First-principles data

Formula, Symmetry, System, Functional, Remark, Absolute Seebeck coefficient S(T = 600 K) at doping level N = 1e+18 cm⁻³ [uV/K], Absolute Seebeck coefficient S(T = 600 K) at doping level N = 1e+19 cm⁻³ [uV/K], Absolute Seebeck coefficient S(T = 600 K) at doping level N = 1e+20 cm⁻³ [uV/K]
ZnIn2SnSb4, I-42m, electrons, r2SCAN with spin–orbit coupling, "The undoped crystal's own electrons and holes change the coefficient by 10 μV/K or more up to 10¹⁹ per cm³ at 600 K and up to 10¹⁹ at 900 K, and the second set's often at heavier doping and lower temperature too. Those values hang on the gap, and on giving electrons and holes the same relaxation time. r2SCAN usually makes a gap too narrow. HSE06 gives these bands a gap of 0.22 eV", -119, -176, -107